{"formula": "IrO2", "sg": "P4_2/mnm, no. 136", "case": "diffusion of interstitial I, I at the maximum of the energy profile for [001] diffusion, with 6 O and 6 Ir as neighbors", "xc": "DFT-r2SCAN", "QTAIM atomic charge q(I) [e]": 1.18, "volume of the I atom's Bader basin [Å^3]": 15.4}